Calculated properties

rhombohedral Ni3Fe2TiO8 in R-3m, #166; DFT-r2SCAN; formation energy per atom -1.85 eV/atom